Computed values

amorphous Al2SiO5, one Ne atom, at one cell's bottleneck, in a ring of 3 Al, 3 Si and 6 O atoms, centred 1.65 Å from the nearest atom of the undisturbed glass, closest contact Ne to O 2.29 Å by transition-state theory on r2SCAN+rVV10 (remark: not checked against measurements; a learned potential made the glass; bonds of the glass change; uncertain by an order of magnitude or more; a real film may be far more permeable) → log10 of the permeability in mol/(m s Pa) (that cell's, dilute gas, 25 °C) -31.3, log10 of the permeability in mol/(m s Pa) (that cell's, dilute gas, 200 °C) -24.9, log10 of the permeability in mol/(m s Pa) (that cell's, dilute gas, 400 °C) -21.6, log10 of the permeability in mol/(m s Pa) (that cell's, dilute gas, 900 °C) -18.3
amorphous TiSi2O6, one NO molecule by transition-state theory on PBE0-D3(BJ) on r2SCAN+rVV10 geometries (remark: not checked against measurements; a learned potential made the glass; the search can miss sites where the gas takes an electron or reacts; uncertain by an order of magnitude or more; a real film may be far more permeable; in some cells the top is approximate, as no saddle converged) → log10 of the permeability in mol/(m s Pa) (dilute gas, 200 °C, median over 5 cells) -25.6, log10 of the permeability in mol/(m s Pa) (dilute gas, 400 °C, median over 5 cells) -22.4, log10 of the permeability in mol/(m s Pa) (dilute gas, 900 °C, median over 5 cells) -19.2
amorphous phase of Ga2O3, one triplet O2 molecule by transition-state theory on rev-vdW-DF2 on r2SCAN+rVV10 geometries (remark: not checked against measurements; a learned potential made the glass; the search can miss sites where the gas takes an electron or reacts; uncertain by an order of magnitude or more; a real film may be far more permeable; in some cells the gas only turns or shifts at the saddle, or the gas is partly an ion, which semilocal DFT favours, or some of the gas's spin passes to the glass, or the barrier is only a lower bound for its path, or a lower path may be missing) → log10 of the permeability in mol/(m s Pa) (dilute gas, 25 °C, median over 5 cells) -72.1, log10 of the permeability in mol/(m s Pa) (dilute gas, 200 °C, median over 5 cells) -51.3, log10 of the permeability in mol/(m s Pa) (dilute gas, 400 °C, median over 5 cells) -40.7